Computed values

cubic AlAs in F4̄3m, copper on the aluminum sublattice at the As-core 30° Shockley partial dislocation, Burgers vector 1/6⟨112⟩, line along ⟨110⟩, glide plane (111), core structure: glide set, with its core atoms paired along the line, one defect per 16.1 Å of line by DFT (r2SCAN) (remark: this method missed its lab check in Si; includes the potential of a charged line, which depends on the cell) -> defect–dislocation binding energy at E_F = E_V + 0.69 eV, positive for attraction 0.89 eV, defect–dislocation binding energy at E_F = E_V + 1.05 eV, positive for attraction 0.79 eV
monoclinic O₂Zr in P2₁/c, Fe atom occupying a Zr lattice site, charge state -1, 5 unpaired electrons by DFT (PBEsol) -> Fe–O distance (7th nearest O atom) 2.41 Å, Fe–O stretching force constant for the 7th nearest O atom -1.9 eV/Å²
a-In–Ga–Zn–O with cation ratio In:Ga:Zn = 1:3:6, Zn atom (bonded to 4 O and 1 H; to 4 O without the defect; 1.80 Å from the defect) at an O vacancy with one H 2.5 Å away (charge -1; as H on metal; the missing O was bonded to 1 Ga and 2 Zn; the metals nearest to the vacant site are Zn at 1.3 Å, Ga at 1.7 Å, Ga at 2.8 Å, Zn at 2.9 Å and Zn at 3.4 Å) by DFT (r2SCAN) (remark: not checked against measurements; a learned potential made the glass; metals trap two of the electrons, and in HSE06 such forms are almost never as stable as charge +1; without the cell's charged background, about 0.2 eV higher per unit of positive charge; with the core hole its sign may differ) -> initial-state Zn 1s binding energy relative to the average for zinc in the defect-free film 0.00 eV, initial-state Zn 1s core-level binding energy shift relative to the same atom in the defect-free structure -0.22 eV
the transition state of the gas-phase ligand exchange Ru(C2H5)Cp(CO)2 + SiH(CH3)3 → RuHCp(CO)2 + Si(CH2CH3)(CH3)3, singlet path by ωB97X-D3(BJ) -> imaginary frequency magnitude 106 cm-1, Ru–Si bond length (additional bond between the reactants) 2.59 Å, Mayer bond index of the additional Ru–Si bond joining the two reactants 0.39, total Hirshfeld charge of the reactant 1 fragment -0.05 e
one additional N atom incorporated in an amorphous W₆₄B₂₀N₁₆ matrix, in one cell, at the highest saddle of the easiest endless path, with nearby atoms B 1.41, W 2.02, W 2.06 Å away by DFT (r2SCAN) (remark: a learned potential made the glass) -> QTAIM charge on N -1.68 e, partial atomic volume Ω_N (rough estimate) 6.1 Å³, maximum atomic displacement in the host (occurring for W) 0.75 Å
aqueous conversion of [Ti(C3H2O4)2(OH)(H2O)]⁻ (octahedral, singlet, ligand bound by 4 carboxyl O) to [Ti(C3H2O4)2(OH)]⁻ (square pyramidal, singlet, ligand bound by 4 carboxyl O), balanced by liquid water; ligand, in any protonation state: malonate by LC-ωPBE-D3(BJ)/SMD//B3LYP-D4 with no outer waters (remark: not checked against measurements) -> ΔG°(25 °C) 9.5 kJ/mol
amorphous indium-zinc oxide (1:2 In:Zn), O atom (bonded to 2 In and 2 Zn at 1.96 to 2.34 Å), sample 7, generated by quenching, no defect introduced by r2SCAN with semicore states (remark: such values missed their lab check; a learned potential made the glass) -> ¹⁷O quadrupole coupling C_Q (eQV_zz/h) -1.22 MHz
reaction Ir(Me-amd)(CO)* → Ir(Me-amd)* + CO* on Si-terminated IrSi(011) (axes b < a < c) precovered with 15.3 Si per nm², 1.57 nm² cell, Me-amd: N,N'-dimethylacetamidinate by rev-vdW-DF2 (remark: this method missed its lab check on clean surfaces' barriers; the surface itself rearranges; the layer rearranges into a higher form than its reference, and a lower one may exist; the layer is metastable) -> activation barrier for the back reaction starting from separately adsorbed products 0.97 eV
gas-phase reaction ZnMe(O2CH) → ZnMe + O2CH by CCSD(T)//PBE0-D3(BJ) (remark: not checked against measurements; a large T1 diagnostic; the program warned about an electronic state) -> BDE_298 471.0 kJ/mol
interstitial O near the interface of amorphous Al2O3 on amorphous SiO2, 3.4 Å into the amorphous Al2O3 from interface 1, bonded to 1 O + 1 Si at charge +1, bonded to 2 Si at charge -2 by hybrid DFT (HSE06) (remark: one site in one model; its depth differs with its charge) -> net spin polarization N↑ − N↓ in charge state -1 1 μ_B, shortest bond distance from the O atom, to a neighbouring Si, charge state -1 1.642 Å, IAO partial charge on O (charge state -1) -0.51 e, largest Hirshfeld atomic magnetic moment, on O, in charge state -1 0.82 μ_B
SiC in P63mc, wurtzite structure, in tension along [2-1-10], other stresses relaxed by DFT (r2SCAN) -> strain perpendicular to both the pulling direction and [0001] at 15% axial extension -3.0 %, strain perpendicular to both the pulling direction and [0001] at 17.5% axial extension -3.5 %, strain perpendicular to both the pulling direction and [0001] at 20% axial extension -4.1 %, strain perpendicular to both the pulling direction and [0001] at 22.5% axial extension -4.7 %, strain perpendicular to both the pulling direction and [0001] at 25% axial extension -5.4 %, strain perpendicular to both the pulling direction and [0001] at 27.5% axial extension -6.1 %
α-cristobalite SiO₂(101) with a single-silanol density of 4.9 nm⁻², band of the Hf-N stretch of NH2 bonded to Hf (mixed with the motion of the slab's own bonds; one mode per cell) at the reacting site after the step O-HfCl3* + NH3 → O-HfCl2(NH2)* + HCl (earlier: HfCl4 binds at O-H and loses Cl as HCl), lateral cell size 1.6 nm² by DFT (PBEsol) (remark: not checked against measurements; another conformer than in r2SCAN+rVV10; the product may have lower forms; less sure, as it couples to atoms that were held; rough, from few k-points) -> IR intensity per cell summed over both in-plane directions 13 km/mol
the reaction MoI4(g) + 4 BH3(g) → Mo(s) + 4 BH2I(g) + 2 H2(g) by RPBE//rev-vdW-DF2 (remark: this method missed its lab check, putting depositions too far uphill) -> reaction energy from total electronic energies -1.52 eV, reaction free energy ΔG(T = 200 °C, p_i = 1 bar for each gas) -2.18 eV, reaction free energy ΔG(T = 300 °C, p_i = 1 bar for each gas) -2.29 eV, reaction free energy ΔG(T = 400 °C, p_i = 1 bar for each gas) -2.41 eV
clean (0001) surface of cobalt, O atom (in C11H10Co2O5; bonded to C, and to Co of the surface; one of 3 alike) of the adsorbed product of the step CCTBA → CO* + C11H10Co2O5* (CCTBA dissociates at its Co-C bond), 1.19 nm⁻² coverage by RPBE ΔSCF on r2SCAN+rVV10 geometries (remark: its lab check passed, but had no case like this; the product may have lower forms) -> O 1s core-level binding energy relative to E_F (calibrated against one experimental peak) 531.03 eV
third transition state in the aqueous cleavage of the Hf-N bond of Hf(NH2)3-NHHf(NH2)3 (a cluster model of a nitrogen-rich nitride of Hf) by F⁻, 3 further explicit waters, etchant at 1 mol/L, a path on which the metal first binds the new group; at this point: Hf-N breaks by B3LYP-D4/C-PCM -> hafnium–nitrogen separation along the bond to the leaving group 3.455 Å, imaginary frequency magnitude 56 cm-1
thermal ALD of Cu on Cu(111) using Cu(hfac)(cod) followed by H₂O, doses: 10 Pa for 2 s then 100 Pa for 10 s, with 5 s purges, cod: 1,5-cyclooctadiene, hfac: hexafluoroacetylacetonate by a mean-field microkinetic model on optB88-vdW//rev-vdW-DF2 (worse than guessing on published processes) (remark: this model missed its lab check; the precursor already loosens a ligand as it lands; the model has no sink for the precursor's carbon, so any that stays limits growth; saturation is unsure, as dense layers rebuild the surface; self-limited growth, with solid C favoured) -> net areal density of Cu atoms added per cycle at 400 °C 1.1 atoms/nm²
the reaction BH2OC(CH3)(CHC(CH3)(O))* → acac* + BH2* on Ir(100), acac: acetylacetonate by r2SCAN+rVV10//rev-vdW-DF2 (remark: the same calculation in rev-vdW-DF2 missed its lab check; a bond is so stretched that an adsorbate may be little more than its pieces; a lower, chelated state may have been missed; the barrier may be far too high, as the path may not begin at the reactant's lowest pose; a reactant or product has no intact minimum; further bonds break past the saddle) -> reaction barrier measured from the adsorbed reactant 1.40 eV
polar orthorhombic Hf₀.₅Zr₀.₅O₂ (space group 29) with cation-site Sr at 3.12% and compensating O vacancies on 1.56% of the O sublattice, (111) film, -3% biaxial strain, Zr₁₆Hf₁₅SrO₆₃ SQS cell, homogeneous polarization switching via Pbcm with O crossing the cation planes by r2SCAN+rVV10 (remark: this method missed its lab check; real films switch at far lower fields) -> intrinsic coercive field for forward switching, from the steepest slope of the energy path 14.9 MV/cm, intrinsic coercive field from the maximum slope of the switching path, backward 18.3 MV/cm
one V atom on a free-standing 1H-MoSe₂ sheet with an O impurity on one Se site of the upper surface, relaxed adsorption geometry, approach from above by r2SCAN+rVV10 -> Q_B(V) 0.94 e, Hirshfeld moment on V 3.33 μ_B, net magnetic moment (spin) 5 μ_B, shortest V–O distance d_min 1.95 Å, shortest V–Se distance d_min 2.57 Å, shortest V–Mo distance d_min 2.84 Å
amorphous GeO2, reaction Ge-O + HCl → Ge-Cl + H-O of one molecule with one Ge-O bond, at one 1.75 Å bond picked as typical, with the attacked Ge bonded to 4 O, and the leaving O to 2 Ge at an angle of 126° to the bond by rev-vdW-DF2 on r2SCAN+rVV10 geometries (remark: barely checked against measurements; a learned potential made the glass; probably about 0.2 eV too low, to judge by coupled cluster on molecules; the highest of 2 saddles) -> transition state energy E_TS (referenced to the free gas and pristine glass) 0.65 eV, activation energy E_a from the lowest-energy pre-reaction state at the bond 0.90 eV
Ga₂O₃ (amorphous), Ga atom (bonded to 5 O; 3.48 Å from the defect) at an O vacancy (charge +2; the missing O was bonded to 3 Ga; nearest metals Ga at 1.9 Å, Ga at 2.1 Å, Ga at 2.4 Å, Ga at 3.5 Å and Ga at 3.5 Å) by HSE06 on r2SCAN geometries (remark: such values missed their lab check; a learned potential made the glass) -> ⁷¹Ga C_Q 16.2 MHz
aqueous cleavage of the Hf-O bond in Hf(OH)₃-OZr(OH)₃ (cluster model of doped or mixed HfO₂) by HF₂⁻, 3 additional explicit waters, etchant concentration 1 mol/L, via initial coordination of the entering group to the metal by r2SCAN-D4/SMD//B3LYP-D4 (remark: this method missed its lab check; the metal has fewer neighbors than in many solids, so may react far more easily than its film; the metal may hold too few waters; ωB97M-V's barriers on metals are below measured ones; forms with a further bridge, which can be much lower, were left out) -> Δ‡G at 25 °C (greatest increase from the reactants or any preceding local minimum) 48.8 kJ/mol, base-10 logarithm of the per-bond Eyring rate in s⁻¹ at 25 °C and an etchant concentration of 1 mol L⁻¹ 4.2
initially bare (110) surface of rutile SnO₂ after exchanging 2.3 oxygen atoms per square nanometer for 2 fluorine atoms apiece, lateral cell area of 1.29 nm² by r2SCAN+rVV10 (remark: sensitive to the slab's thickness) -> shift of the vacuum level from the unmodified surface, relative to the potential deep in the slab 0.83 eV
gaseous Sc(allyl)3, name: tris(allyl)scandium by ωB97X-D3(BJ) -> center-to-ligand d_min(Sc–C) 2.337 Å, largest Sc–C separation between centre and ligand 2.442 Å, smallest allyl-Sc-allyl angle 109 degrees, largest allyl-Sc-allyl angle 129 degrees